Relaxed structures from a DFT study of Ni on Ga's site at the Ga core of the 30° Shockley partial in GaP (F-43m)

They can include metastable forms and reference structures, such as a clean host or a free molecule. Learned potentials proposed many of the starting structures, and made any amorphous part.

The defect in the dipole's cell (Ga287NiP288, charge +1), relaxed in r2SCAN:
576
Lattice="20.6184 -18.908 0.9328 19.5518 18.908 -0.8187 0 0 15.4207" pbc="T T T"
P 12.013 9.055 -0.34
Ga 27.624 9.81 -0.279
P 16.529 5.902 -0.172
Ga 25.432 6.675 -0.184
P 18.736 9.038 -0.157
P 25.408 9.029 -0.197
Ga 14.254 9.845 -0.232
P 14.276 12.219 -0.22
P 21.06 2.743 -0.054
Ga 16.594 3.544 -0.104
Ga 23.274 3.531 -0.073
P 23.217 5.888 -0.136
Ga 18.761 6.679 -0.138
Ga 20.964 9.818 -0.149
P 20.967 12.178 -0.122
Ga 16.525 12.982 -0.137
Ga 23.189 12.959 -0.147
P 16.586 15.344 -0.064
P 23.212 15.319 -0.078
Ga 18.832 16.14 -0.032
P 12.471 -0.444 0.144
P 18.96 -0.399 0.072
Ga 14.625 0.398 0.059
Ga 21.174 0.386 0.059
Ga 12.492 -2.811 0.279
Ga 25.808 -2.749 0.255
P 28.167 -6.66 0.398
Ga 10.315 -6.067 0.449
P 30.425 -3.431 0.411
Ga 30.402 -5.825 0.49
P 10.346 -3.751 0.455
P 8.072 -6.754 0.567
Ga 5.865 -2.794 0.685
Ga 32.693 -2.681 0.813
P 5.909 -0.415 0.819
Ga 3.763 0.425 0.919
P 39.633 -0.4 1.04
Ga 37.427 0.404 1.086
P 4.063 2.774 1.15
P 32.857 -0.336 1.185
Ga 6.332 3.545 1.218
P 6.386 5.908 1.32
Ga 33.161 3.606 1.434
P 33.199 5.952 1.473
Ga 8.639 6.666 1.503
P 9.215 -0.606 1.615
P 10.985 2.698 1.628
P 30.95 2.881 1.618
Ga 28.761 6.699 1.604
P 28.747 9.05 1.625
Ga 10.891 9.866 1.563
Ga 13.211 3.534 1.737
P 13.159 5.898 1.662
P 26.552 5.905 1.736
Ga 15.396 6.687 1.738
P 15.38 9.053 1.709
Ga 24.298 9.812 1.739
P 17.718 2.75 1.849
Ga 26.596 3.55 1.807
P 19.88 5.892 1.799
Ga 22.103 6.673 1.792
P 22.076 9.032 1.775
Ga 17.618 9.827 1.766
P 17.634 12.19 1.792
P 24.294 12.168 1.764
Ga 19.866 12.973 1.814
P 28.866 -0.386 1.932
P 24.392 2.75 1.862
Ga 19.941 3.533 1.863
P 19.918 15.335 1.888
Ga 22.147 16.132 1.876
P 15.648 -0.399 2.04
P 22.295 -0.404 2.001
Ga 11.304 0.374 1.996
Ga 17.859 0.395 2.002
Ga 24.494 0.394 1.987
P 18.014 -16.139 2.107
Ga 20.238 -15.34 2.079
P 20.226 -3.544 2.116
Ga 15.775 -2.758 2.137
Ga 22.447 -2.76 2.124
P 20.297 -12.98 2.159
Ga 15.863 -12.18 2.217
Ga 22.529 -12.194 2.173
P 15.866 -9.826 2.243
P 22.549 -9.833 2.204
Ga 18.087 -9.043 2.202
P 18.063 -6.685 2.189
P 24.774 -6.688 2.227
Ga 20.286 -5.902 2.177
P 13.571 -3.565 2.224
P 26.965 -3.535 2.215
Ga 30.933 0.623 2.229
Ga 24.784 -9.051 2.25
Ga 13.61 -5.926 2.262
Ga 27.008 -5.896 2.3
Ga 9.191 -2.895 2.307
Ga 29.193 -2.705 2.263
P 29.278 -9.859 2.396
Ga 11.417 -9.085 2.366
P 11.404 -6.735 2.396
P 31.53 -6.658 2.448
Ga 6.959 -5.97 2.509
Ga 33.783 -5.903 2.641
P 6.976 -3.617 2.559
Ga 7.215 0.389 2.628
P 33.841 -3.539 2.713
Ga 36.107 -2.77 2.808
P 2.735 -0.407 2.85
Ga 0.539 0.407 2.897
P 36.339 -0.411 3.002
Ga 34.149 0.373 3.076
P 7.5 2.709 3.133
P 34.255 2.759 3.311
Ga 32.097 6.725 3.419
Ga 9.779 3.446 3.48
P 9.773 5.838 3.462
P 29.861 6.014 3.543
P 12.012 9.049 3.515
Ga 29.882 3.695 3.553
Ga 12.01 6.668 3.565
Ga 14.255 9.831 3.629
Ga 27.635 9.82 3.573
P 14.279 12.198 3.646
P 14.346 2.746 3.708
P 27.724 2.761 3.719
P 16.522 5.898 3.684
P 23.225 5.895 3.72
Ga 18.756 6.678 3.717
Ga 25.441 6.686 3.669
P 18.736 9.039 3.697
P 25.415 9.041 3.658
Ga 20.966 9.822 3.706
P 20.978 12.184 3.732
Ga 16.522 12.973 3.723
Ga 23.204 12.97 3.708
P 21.068 2.748 3.802
Ga 16.582 3.536 3.755
Ga 23.28 3.537 3.782
P 16.581 15.335 3.802
P 23.257 15.335 3.774
Ga 18.821 16.133 3.829
P 18.996 -0.399 3.928
P 25.603 -0.402 3.935
Ga 14.471 0.394 3.937
Ga 21.2 0.392 3.92
Ga 27.797 0.383 3.876
P 21.339 -16.135 3.999
Ga 23.577 -15.338 4.016
Ga 19.111 -2.756 4.036
P 12.229 -0.419 4.041
Ga 16.91 -15.341 4.05
P 16.965 -12.979 4.126
P 23.643 -12.977 4.104
Ga 19.188 -12.19 4.095
P 19.199 -9.829 4.127
Ga 21.427 -9.046 4.128
P 21.408 -6.685 4.113
Ga 16.952 -5.904 4.119
Ga 23.639 -5.906 4.14
P 16.898 -3.547 4.062
P 23.582 -3.547 4.073
Ga 12.439 -2.773 4.138
Ga 25.809 -2.753 4.109
Ga 25.885 -12.198 4.17
P 25.915 -9.83 4.191
Ga 14.759 -9.049 4.182
P 14.737 -6.696 4.175
P 12.547 -9.844 4.265
Ga 28.158 -9.044 4.298
P 28.17 -6.664 4.25
Ga 10.261 -5.908 4.312
Ga 30.409 -5.831 4.34
P 10.222 -3.516 4.326
P 30.438 -3.44 4.251
P 8.064 -6.732 4.423
Ga 5.938 -2.796 4.535
Ga 32.733 -2.734 4.645
P 6.189 -0.427 4.63
Ga 3.944 0.397 4.743
Ga 31.014 0.62 4.721
P 39.594 -0.406 4.913
P 33.073 -0.41 5.026
Ga 37.403 0.406 4.964
P 4.093 2.76 4.995
Ga 6.35 3.532 5.058
P 6.395 5.9 5.164
Ga 33.194 3.62 5.256
P 33.214 5.962 5.324
P 31.001 2.866 5.425
Ga 8.643 6.665 5.351
Ga 10.892 9.864 5.417
P 10.941 2.674 5.508
P 13.146 5.882 5.523
Ga 28.752 6.734 5.492
P 28.744 9.074 5.498
Ga 13.19 3.511 5.603
Ga 26.602 3.549 5.629
P 26.554 5.908 5.592
Ga 15.388 6.676 5.597
Ga 22.103 6.675 5.645
P 15.377 9.043 5.571
P 22.075 9.032 5.63
Ga 17.617 9.821 5.622
Ga 24.297 9.81 5.595
P 17.636 12.184 5.649
P 24.289 12.164 5.625
P 17.721 2.753 5.7
P 24.399 2.75 5.716
Ga 19.942 3.537 5.714
P 19.88 5.894 5.652
Ga 19.869 12.971 5.667
P 19.925 15.333 5.738
Ga 22.154 16.137 5.718
P 15.666 -0.402 5.838
P 29.081 -0.334 5.777
Ga 17.868 0.397 5.825
Ga 20.235 -15.336 5.935
P 22.311 -0.4 5.87
Ga 24.517 0.394 5.852
P 18.01 -16.136 5.96
P 20.297 -12.976 6.015
Ga 22.528 -12.186 6.03
Ga 20.289 -5.899 6.036
P 13.574 -3.567 6.046
P 20.23 -3.54 5.978
Ga 15.777 -2.76 5.978
Ga 22.452 -2.757 5.983
Ga 11.174 0.364 6.047
Ga 15.876 -12.172 6.068
P 15.872 -9.819 6.102
P 22.551 -9.824 6.059
Ga 18.092 -9.038 6.06
Ga 24.788 -9.043 6.107
P 18.066 -6.681 6.05
P 24.784 -6.678 6.082
Ga 13.616 -5.925 6.103
P 26.994 -3.516 6.064
Ga 29.229 -2.678 6.099
P 29.279 -9.861 6.249
Ga 11.42 -9.078 6.191
P 11.407 -6.732 6.19
Ga 27.022 -5.885 6.15
P 31.529 -6.661 6.304
Ga 6.955 -5.985 6.38
Ga 9.158 -2.894 6.376
Ga 33.784 -5.918 6.503
P 6.952 -3.635 6.455
P 33.841 -3.554 6.578
P 2.77 -0.4 6.644
Ga 36.103 -2.77 6.673
Ga 0.569 0.408 6.71
Ga 7.084 0.407 6.683
P 36.315 -0.406 6.892
Ga 34.134 0.437 6.944
P 7.462 2.738 7.011
P 9.156 -0.6 7.062
P 34.262 2.792 7.161
P 9.764 5.852 7.321
Ga 32.098 6.734 7.268
Ga 9.756 3.467 7.35
Ga 29.891 3.608 7.362
P 29.883 5.954 7.392
Ga 12.007 6.673 7.422
P 12.011 9.055 7.373
Ga 27.626 9.809 7.447
P 16.528 5.903 7.54
Ga 25.434 6.679 7.522
P 25.409 9.031 7.514
Ga 14.256 9.833 7.489
P 14.28 12.204 7.511
P 14.368 2.745 7.561
P 27.717 2.78 7.567
Ga 16.591 3.546 7.607
Ga 23.275 3.535 7.631
P 23.219 5.892 7.575
Ga 18.759 6.681 7.572
P 18.736 9.039 7.555
Ga 20.964 9.819 7.561
P 20.967 12.179 7.59
Ga 16.527 12.974 7.579
Ga 23.189 12.96 7.565
P 23.213 15.319 7.634
Ga 27.901 0.433 7.673
P 21.062 2.746 7.655
P 16.592 15.336 7.657
Ga 18.838 16.136 7.684
P 21.347 -16.134 7.846
P 18.963 -0.395 7.785
P 25.692 -0.39 7.774
Ga 14.622 0.399 7.77
Ga 21.178 0.389 7.773
Ga 16.929 -15.333 7.908
Ga 23.587 -15.34 7.86
P 16.883 -3.54 7.919
P 23.601 -3.536 7.926
Ga 19.099 -2.753 7.891
P 12.469 -0.443 7.855
P 16.971 -12.973 7.982
P 23.647 -12.979 7.951
Ga 19.194 -12.186 7.952
Ga 25.891 -12.206 8.019
P 19.206 -9.826 7.983
P 25.917 -9.835 8.044
Ga 14.751 -9.045 8.037
Ga 21.433 -9.041 7.985
P 14.724 -6.689 8.033
P 21.418 -6.68 7.968
Ga 16.943 -5.9 7.976
Ga 23.649 -5.898 7.994
Ga 12.492 -2.811 7.991
Ga 25.833 -2.747 7.957
P 12.529 -9.822 8.12
P 28.166 -6.666 8.106
P 30.422 -3.449 8.109
Ga 28.158 -9.048 8.152
Ga 10.316 -6.066 8.163
Ga 30.405 -5.842 8.198
P 10.346 -3.751 8.168
P 8.073 -6.755 8.286
Ga 5.866 -2.795 8.396
Ga 32.702 -2.762 8.492
P 5.909 -0.415 8.532
Ga 3.763 0.426 8.634
P 32.974 -0.402 8.833
P 39.657 -0.404 8.758
Ga 37.461 0.406 8.806
P 4.063 2.775 8.862
Ga 6.332 3.545 8.929
P 6.386 5.909 9.031
Ga 33.221 3.626 9.121
P 33.21 5.963 9.176
Ga 8.639 6.667 9.215
P 9.214 -0.606 9.327
P 10.984 2.699 9.339
P 30.994 2.912 9.32
Ga 10.891 9.869 9.277
Ga 31 0.629 9.362
Ga 13.21 3.535 9.449
P 13.158 5.898 9.374
P 26.553 5.908 9.444
Ga 28.77 6.684 9.351
P 15.381 9.05 9.429
P 28.752 9.038 9.357
Ga 26.592 3.558 9.49
P 19.878 5.893 9.508
Ga 15.396 6.685 9.453
Ga 22.101 6.675 9.501
P 22.076 9.032 9.486
Ga 17.619 9.826 9.48
Ga 24.297 9.812 9.451
P 17.635 12.188 9.509
P 24.294 12.168 9.475
Ga 19.868 12.972 9.528
P 24.395 2.75 9.562
P 17.717 2.751 9.558
Ga 19.94 3.535 9.57
P 19.92 15.334 9.605
Ga 22.148 16.132 9.589
P 15.645 -0.399 9.75
P 22.325 -0.399 9.701
P 28.97 -0.373 9.704
Ga 11.303 0.374 9.708
Ga 17.855 0.395 9.71
Ga 24.536 0.394 9.677
P 18.024 -16.135 9.816
Ga 20.248 -15.337 9.79
P 20.234 -3.539 9.826
Ga 15.774 -2.759 9.848
Ga 22.457 -2.755 9.832
P 20.301 -12.976 9.871
Ga 15.877 -12.174 9.923
Ga 22.533 -12.19 9.884
P 22.553 -9.827 9.915
Ga 18.092 -9.039 9.912
P 18.068 -6.682 9.9
P 24.783 -6.679 9.938
Ga 20.291 -5.898 9.887
P 13.57 -3.566 9.935
P 26.986 -3.52 9.926
P 15.871 -9.822 9.952
Ga 24.789 -9.044 9.961
Ga 13.61 -5.927 9.975
Ga 27.02 -5.888 10.008
Ga 9.191 -2.895 10.019
Ga 29.23 -2.726 9.984
P 29.278 -9.856 10.109
Ga 11.418 -9.087 10.083
P 11.404 -6.737 10.11
P 31.526 -6.651 10.167
Ga 6.958 -5.968 10.223
P 6.976 -3.615 10.271
Ga 7.216 0.39 10.339
Ga 33.777 -5.896 10.363
P 33.825 -3.52 10.44
Ga 36.101 -2.77 10.52
P 2.737 -0.406 10.567
Ga 0.542 0.409 10.619
P 36.336 -0.409 10.704
Ga 34.169 0.426 10.775
P 7.5 2.711 10.844
P 34.27 2.786 11.019
Ga 32.097 6.694 11.137
Ga 9.779 3.448 11.192
P 9.774 5.84 11.173
P 12.012 9.053 11.228
Ga 29.881 3.556 11.325
P 29.883 5.911 11.273
Ga 12.011 6.67 11.277
Ga 14.253 9.84 11.344
Ga 27.633 9.819 11.291
P 14.346 2.745 11.418
P 27.682 2.782 11.422
P 16.523 5.895 11.396
P 23.222 5.893 11.427
Ga 18.756 6.677 11.428
Ga 25.437 6.683 11.379
P 18.737 9.038 11.409
P 25.414 9.038 11.368
Ga 20.966 9.821 11.417
P 14.274 12.213 11.365
P 20.979 12.183 11.444
Ga 16.52 12.981 11.436
Ga 23.204 12.97 11.419
P 21.066 2.746 11.506
Ga 16.582 3.534 11.466
Ga 23.278 3.536 11.485
P 16.572 15.343 11.517
P 23.258 15.335 11.486
Ga 18.815 16.136 11.542
P 18.997 -0.401 11.629
P 25.634 -0.394 11.63
Ga 14.47 0.393 11.648
Ga 21.201 0.39 11.614
Ga 27.821 0.446 11.622
P 21.339 -16.133 11.713
Ga 23.578 -15.336 11.729
Ga 19.109 -2.759 11.743
Ga 16.932 -15.331 11.763
P 16.968 -12.975 11.837
P 23.644 -12.975 11.815
Ga 19.192 -12.186 11.808
P 19.201 -9.827 11.838
Ga 21.431 -9.042 11.839
P 21.413 -6.681 11.824
Ga 16.949 -5.911 11.829
P 16.897 -3.552 11.771
P 23.593 -3.539 11.782
Ga 12.438 -2.775 11.85
Ga 25.822 -2.743 11.82
P 12.228 -0.42 11.752
Ga 25.886 -12.194 11.882
P 25.917 -9.825 11.902
Ga 14.754 -9.064 11.894
P 14.734 -6.708 11.886
Ga 23.645 -5.899 11.851
P 12.542 -9.869 11.977
Ga 28.159 -9.038 12.011
P 28.169 -6.654 11.965
Ga 10.26 -5.91 12.025
P 10.222 -3.518 12.037
P 30.422 -3.426 11.986
P 8.063 -6.733 12.137
Ga 30.406 -5.825 12.065
Ga 5.938 -2.793 12.246
Ga 32.681 -2.645 12.342
P 6.19 -0.425 12.342
Ga 3.945 0.398 12.456
P 39.574 -0.402 12.626
P 32.957 -0.237 12.649
Ga 37.375 0.41 12.69
P 4.094 2.762 12.707
Ga 6.351 3.534 12.769
P 6.397 5.903 12.875
Ga 33.138 3.531 12.987
P 33.181 5.897 13.041
Ni 30.963 0.417 13.052
Ga 8.645 6.668 13.062
Ga 10.894 9.871 13.13
P 30.979 2.587 13.16
P 10.943 2.674 13.219
P 13.148 5.882 13.233
Ga 28.761 6.699 13.2
P 28.746 9.048 13.201
Ga 13.191 3.511 13.313
P 26.548 5.907 13.301
Ga 15.389 6.676 13.307
P 15.379 9.044 13.279
P 22.075 9.029 13.34
Ga 17.618 9.823 13.332
Ga 24.295 9.807 13.305
P 24.288 12.162 13.335
P 17.723 2.749 13.41
P 24.382 2.747 13.422
Ga 19.944 3.533 13.423
Ga 26.58 3.553 13.363
P 19.88 5.891 13.362
Ga 22.103 6.672 13.355
P 17.636 12.186 13.358
Ga 19.869 12.973 13.377
P 19.924 15.335 13.446
Ga 22.152 16.138 13.428
P 15.667 -0.406 13.546
Ga 17.87 0.393 13.531
Ga 24.495 0.39 13.54
P 22.294 -0.406 13.563
P 28.979 -0.21 13.563
P 18.005 -16.133 13.68
Ga 20.234 -15.335 13.65
P 20.297 -12.974 13.727
Ga 22.529 -12.182 13.741
Ga 20.282 -5.907 13.745
P 20.224 -3.547 13.686
Ga 15.776 -2.764 13.687
Ga 22.446 -2.762 13.689
Ga 15.852 -12.21 13.784
P 15.856 -9.848 13.813
P 22.555 -9.819 13.77
Ga 18.08 -9.054 13.771
Ga 24.793 -9.034 13.818
P 18.058 -6.693 13.76
P 24.792 -6.663 13.794
Ga 13.614 -5.932 13.813
P 13.573 -3.572 13.756
P 27.005 -3.476 13.784
Ga 29.25 -2.612 13.848
Ga 11.175 0.364 13.757
Ga 11.417 -9.092 13.902
P 11.406 -6.743 13.899
Ga 27.033 -5.86 13.867
P 29.281 -9.856 13.96
P 31.528 -6.65 14.02
Ga 6.952 -5.98 14.088
Ga 9.159 -2.892 14.086
Ga 33.77 -5.863 14.204
P 6.952 -3.632 14.164
P 33.806 -3.478 14.282
Ga 36.083 -2.745 14.382
P 2.763 -0.399 14.353
Ga 0.559 0.408 14.42
Ga 7.086 0.409 14.393
P 36.238 -0.384 14.599
Ga 34.018 0.445 14.684
P 7.464 2.739 14.721
P 9.158 -0.6 14.772
P 34.243 2.793 14.9
P 9.766 5.853 15.03
Ga 32.08 6.705 14.983
Ga 9.757 3.468 15.06
Ga 29.89 3.511 15.075
P 29.877 5.889 15.085
Ga 12.008 6.674 15.131
P 14.37 2.744 15.271
P 27.681 2.773 15.289
Ga 27.758 0.42 15.436
P 25.584 -0.402 15.491
P 21.345 -16.135 15.558
Ga 16.909 -15.337 15.626
Ga 23.585 -15.339 15.571
P 16.88 -3.546 15.628
P 23.583 -3.547 15.636
Ga 19.096 -2.757 15.6
P 16.962 -12.98 15.697
P 23.647 -12.978 15.661
Ga 19.186 -12.19 15.663
Ga 25.891 -12.205 15.729
P 19.2 -9.831 15.693
Ga 14.743 -9.059 15.748
Ga 21.428 -9.046 15.695
P 14.719 -6.699 15.742
P 21.411 -6.687 15.678
Ga 16.937 -5.907 15.685
Ga 23.64 -5.904 15.706
P 12.522 -9.845 15.828
P 25.917 -9.833 15.755
Ga 28.158 -9.043 15.862
